First-principles data

[HSE06 ΔSCF on r2SCAN+rVV10 geometries] a-Al2O3 functionalized with OH at 7.2 groups/nm², F atom (in a molecule with no bond to the surface; bonded to S; F-S 1.57 Å) of intact adsorbed SF4, adsorbate coverage of 0.90 per nm² (remark: not checked against measurements; one small patch, and a learned potential made the glass; the surface is metastable, as it has a lower form; partly dissociated, with a bond stretched by over 18%; at best metastable, as a reacted form is lower; less sure, as electrons probably drifted into a level that the hole pulls down): F 1s XPS peak shift on the binding-energy scale (zero at F bonded to S in gas-phase SF4, with its heavy neighbor 1.66 Å away) = 1.40 eV
[HSE06 ΔSCF on r2SCAN+rVV10 geometries] a-SiO2 functionalized with OH at 4.1 groups/nm², F atom (in a molecule with no bond to the surface; bonded to C; one of 6 alike) of intact adsorbed hexafluoroacetylacetone (enol), adsorbate coverage of 0.69 per nm² (remark: not checked against measurements; one small patch, and a learned potential made the glass; the surface is metastable, as it has a lower form): F 1s binding energy shift relative to F bonded to C in gas-phase hexafluoroacetylacetone (1.34 Å from its heavy neighbor) = -0.69 eV
[PBEsol ΔSCF on r2SCAN+rVV10 geometries] bare monoclinic-phase HfO2 (001) substrate, F atom (bonded to 2 Hf of the surface) of reacted WF6 (split into F5OW (with O from the slab, on Hf) and F (on Hf)), adsorbate coverage of 0.95 per nm² (remark: not checked against measurements; the surface is metastable, as it has a lower form; other products may be lower): ΔBE(F 1s) vs. F bonded to W in WF6(g) = -2.42 eV